Calculated properties

At the LDA level, the (001) ScSbO4 surface (P2_1/c, monoclinic) (slab thickness = 7.9 Å) (remark: doubtful: it includes the strain energy of another functional's geometry) shows an E_surf of 1.66 J/m2.